Calculated properties

| Crystal | Symmetry | Theory | Density ρ [g/cc] | Energy relative to competing phases [meV/atom] | Cohesive energy per atom [eV/atom] | D(E_F) [per eV per atom] |
|---|---|---|---|---|---|---|
| Co3Al3Si4 | Im-3m | PBE | 4.61 | -10 | 4.81 | 0.31 |